{"compound": "(100)-oriented tetragonal Ta3Mo5 surface", "space_group": "I4/mmm", "system": "4.5 Å thick layer", "method": "DFT-r2SCAN", "remark": "doubtful", "mean density of states in a window of roughly ±0.2 eV centred on E_F [states/eV per atom]": 1.212}
{"compound": "orthorhombic B5N4As", "space_group": "Imm2", "method": "vdW-DF2", "mean density of states in a window of roughly ±0.4 eV centred on E_F [states/eV per atom]": 0.009}
{"compound": "(110)-oriented cubic MgRuNiAl surface", "space_group": "F-43m", "system": "4.2 Å thick layer", "method": "DFT-HSE06", "mean density of states in a window of roughly ±0.2 eV centred on E_F [states/eV per atom]": 0.550}
{"compound": "KAs", "space_group": "P212121", "system": "(001) surface, 17.3 Å film", "method": "DFT-HSE06", "surface energy σ [J/m2]": 0.19}
{"compound": "(110)-oriented cubic LaPt surface", "space_group": "Fm-3m", "system": "16.8 Å thick layer", "method": "DFT-r2SCAN", "E_vac − E_F [eV]": 3.08}
{"compound": "(100)-oriented orthorhombic Co3Ni surface", "space_group": "Pmmn", "system": "7.9 Å thick layer", "method": "HSE12s", "remark": "doubtful: it includes the strain energy of another functional's geometry", "surface energy σ [J/m2]": 0.86}
{"compound": "trigonal Ca2Pt6Si3", "space_group": "P31m", "system": "As incorporated on the Si sublattice, 1 in every 9 substituted", "method": "DFT-HSE06", "ΔE_sub [eV]": 0.51}
{"compound": "monoclinic ordered Ti2ZnAl1.5Ga1.5", "space_group": "Cm", "method": "DFT-r2SCAN", "cell volume per atom [Å³/atom]": 15.3}
{"compound": "(100)-oriented tetragonal LaPt2ZnSi surface", "space_group": "P4/nmm", "system": "4.2 Å thick layer", "method": "DFT-PBEsol", "E_vac − E_F [eV]": 3.54}
{"compound": "Sc5GeTe4", "space_group": "I4/m", "system": "(100) surface, 9.1 Å film", "method": "optPBE-vdW", "E_vac − E_F [eV]": 3.52}
{"compound": "Ni2PtF8", "space_group": "C2/m", "method": "r2SCAN+rVV10", "remark": "not the ground state", "formation energy from the elements [eV/atom]": -1.90}
{"compound": "Ta5GaB2", "space_group": "Fmmm", "system": "neutral Ga-on-Ta antisite (14-fold site), 32-atom cell, from the pure elements", "method": "vdW-DF-cx", "remark": "doubtful: it includes the strain energy of another functional's geometry", "formation energy [eV]": 1.24}
{"compound": "tetragonal Fe2Co2Ni", "space_group": "I4mm", "method": "PBEsol+DMFT", "highest long-lived on-site d-electron moment in the paramagnetic (PM) phase [μ_B]": 1.823, "instantaneous d-shell moment (maximum over sites) [μ_B]": 2.390}
{"compound": "TiHg", "space_group": "P4/mmm", "system": "(101) surface, 14.4 Å film", "method": "vdW-DF-cx", "calculated band gap [eV]": 0.00}
{"compound": "(10-11)-oriented trigonal AsTe2 surface", "space_group": "P-3m1", "system": "15.0 Å thick layer", "method": "HLE17", "E_vac − E_F [eV]": 5.66}
{"compound": "(100)-oriented tetragonal TaMo6 surface", "space_group": "I4/mmm", "system": "7.9 Å thick layer", "method": "HISS", "remark": "doubtful: it includes the strain energy of another functional's geometry", "surface energy σ [J/m2]": 4.09}
{"compound": "monoclinic TiMoTaC3", "space_group": "C2/m", "method": "MS-PBEl", "mean density of states in a window of roughly ±0.4 eV centred on E_F [states/eV per atom]": 0.377}
{"compound": "IrGa2O6", "space_group": "Pnnm", "method": "r2SCAN+D3(BJ)", "formation energy from the elements [eV/atom]": -1.38}
{"compound": "MgHg7S2Te6", "space_group": "Pm", "method": "DFT-PBEsol", "formation energy from the elements [eV/atom]": -0.25}
{"compound": "(100)-oriented orthorhombic Ba2CdP2 surface", "space_group": "Cmc2_1", "system": "6.7 Å thick layer", "method": "DFT-HSE06", "ionisation energy [eV]": 3.65}
{"compound": "trigonal W5MoN6", "space_group": "P3m1", "method": "HISS", "mean density of states in a window of roughly ±0.4 eV centred on E_F [states/eV per atom]": 0.523}
{"compound": "orthorhombic ordered Fe3Ga2Si2.5Ge1.5", "space_group": "Amm2", "method": "SevenNet-0 (machine-learned potential)", "cell volume per atom [Å³/atom]": 13.1}
{"compound": "Ba3IrC3N3", "space_group": "P63/m", "system": "(0001) surface, 5.7 Å film", "method": "DFT-HSE06", "electron affinity χ [eV]": 1.35}
{"compound": "Mg8YAg4", "space_group": "C2/m", "system": "neutral Ag vacancy, 26-atom cell, from the pure elements", "method": "SevenNet-0 (machine-learned potential)", "formation energy [eV]": 1.04}
{"compound": "monoclinic ordered In0.2Ga0.2Al0.6Sb", "space_group": "Cm", "method": "DFT (LDA)", "average electron effective mass [m_0]": 0.04}
{"compound": "(11-20)-oriented rhombohedral Hf2S3 surface", "space_group": "R-3", "system": "9.1 Å thick layer", "method": "HISS", "calculated band gap [eV]": 0.00}
{"compound": "(010)-oriented orthorhombic ordered Hf0.25Ti1.75N surface", "space_group": "Imm2", "system": "6.9 Å thick layer", "method": "DFT-HSE06", "remark": "doubtful: it includes the strain energy of another functional's geometry", "surface energy σ [J/m2]": 2.46}
{"compound": "Ba4SnP", "space_group": "P4/mmm", "method": "DFT-PBEsol", "softest optical mode frequency at q = 0 (negative if unstable) [1/cm]": 35.85}
{"compound": "monoclinic BeGePAs", "space_group": "Cc", "system": "neutral Ge-on-As antisite, 40-atom supercell", "method": "DFT-HSE06", "calculated widest band gap in the vicinity of the Fermi level [eV]": 1.006, "calculated HOMO-LUMO energy gap ΔE_HL [eV]": 0.000}
{"compound": "β-MoB2", "space_group": "R-3m", "system": "Al incorporated on the Mo sublattice, 1 in every 8 substituted", "method": "DFT-r2SCAN", "unit cell dimension a [Å]": 3.006, "lattice constant c [Å]": 20.91, "mean dopant-site bond length (CN = 10) [Å]": 2.356, "volume change per atom [%]": -0.313}
{"compound": "trigonal Nb5WC3", "space_group": "P3m1", "system": "neutral C interstitial, 36-atom supercell", "method": "DFT-r2SCAN", "largest displacement of a host atom [Å]": 0.144}
{"compound": "(001)-oriented monoclinic Sr4RhPt surface", "space_group": "C2/c", "system": "11.1 Å thick layer", "method": "vdW-DF2", "mean density of states in a window of roughly ±0.2 eV centred on E_F [states/eV per atom]": 0.555}